Computed values

Crystal  Symmetry  System  Method  C_Q(¹¹⁵In) [MHz]  Spin-up minus spin-down electron count in the atom's Voronoi cell [electrons]
c-indium oxide  -  Ru-for-In substitution (Ru(In)), charge +2, spin 3/2, on the In site with 6 O at a mean 2.18 Å, about S6 symmetry, nucleus: In with 6 O at 2.17 to 2.23 Å, 5.08 Å from the atom with the most spin, mean of 6 alike  r²SCAN on HSE06 geometries  148  0.000
InGaZnO4 (IGZO)  P2/m, no. 10  N-Zn pair (N(O)–Zn(Ga)), Ga and Zn ordered in rows, charge +3, spin 1/2, on the O site with 1 Ga and 3 In at a mean 2.15 Å, about C1 symmetry, nucleus: In with 6 O at 2.12 to 2.32 Å, 3.07 Å from the atom with the most spin  r²SCAN on HSE06 geometries  176  0.004